{"compound": "BiSbTe3", "space_group": "P2/m, #10", "system": "Re at the Bi position (Re_Bi), alloy with ordered site occupancies", "method": "hybrid DFT (HSE06)", "remark": "an unsure finite-size correction; spin-orbit coupling matters here, and is left out; less sure for a partly filled d or f shell; this method missed its lab check", "(1+/0) defect level above the top of the valence band [eV]": 0.45, "(1+/0) defect level below the bottom of the conduction band [eV]": 0.19}
{"compound": "hafnon (hafnium(IV) silicate)", "system": "Al at the Si position adjacent to a Si-on-Hf antisite (Al_Si–Si_Hf), energetically preferred configuration in each charge state", "method": "DFT (r2SCAN)", "remark": "not checked against measurements", "lowest of the three principal elastic dipole components, charge -1, Fermi level pinned to the VBM (positive = lattice dilation) [eV]": -13.6, "middle of the three eigenvalues of the elastic dipole P, charge state q = -1, Fermi level pinned at the VBM, P > 0 for expansion [eV]": -7.6, "elastic dipole tensor, max. principal value (q = -1, E_F at VBM, > 0 for expansion) [eV]": 15.6}
{"compound": "uncovered (110) face of molybdenum", "system": "N atom (bonded to 2 C and Hf, and to Mo of the surface; one of 3 alike) of intact adsorbed Hf(NEt2)4, at a coverage of 0.65/nm²", "method": "PBEsol ΔSCF on r²SCAN+rVV10 geometries", "remark": "its lab check passed, but had no case like this", "N 1s core-level binding energy relative to E_F (calibrated against one experimental peak) [eV]": 398.79}
{"compound": "c-boron monophosphide", "system": "Ir at the B position (Ir_B)", "method": "DD-RSH-CAM", "d_min(Ir–P), q = +2 [angstrom]": 2.18, "Ir off-site displacement, q = +2 [angstrom]": 0.08, "d_min(Ir–P), q = 0 [angstrom]": 2.15, "Ir off-site displacement, q = 0 [angstrom]": 0.28, "d_min(Ir–P), q = -1 [angstrom]": 2.17, "Ir off-site displacement, q = -1 [angstrom]": 0.28}